Simulation summary

## cubic molybdenum (Mo) in Im-3m, isolated 0.67 nm thick (110) slab, 3 monolayers
PBEsol on rescaled r²SCAN geometries results
N(EF): 0.917 states/(eV atom)

## a-SiO2 with 1.4 free OH/nm², recoil ejection of O from the surface, oxygen at a depth of 0.64 Å from the slab's highest atom, attached through 2 O–Si bonds, recoiling perpendicularly outward, 0 K, 1.45 nm² cell
PBEsol on r²SCAN geometries results
remark: not checked against measurements; a learned potential made the glass
vertical dissociation energy for removing a neutral oxygen atom at fixed geometry: 9.47 eV

## Zr(NEtMe)4 adsorbed on amorphous InGaZnO4 with 6.9 OH per nm², coverage 0.43 per nm², reacted: ZrC12H33N4 (with H from the surface, on Ga and O)
RPBE-D3//r²SCAN+rVV10 results
remark: not checked against measurements; one small patch, and a learned potential made the glass; the surface is metastable, as it has a lower form; other products may be lower
adsorption energy with surface reaction, referenced to the gas-phase molecule (exothermic negative): -3.57 eV

## clean alpha-Al2O3 (0001), ordered monolayer of the thiol C6H6S (R-SH → RS* + H*, R = phenyl, H* on a surface anion)
rev-vdW-DF2 results
remark: not checked against measurements; a small difference, which magnifies errors
incremental reaction energy per added molecule (2.56 → 3.41 nm⁻², negative if exothermic): -1.1 eV
incremental reaction energy per added molecule (3.41 → 5.11 nm⁻², negative if exothermic): -0.7 eV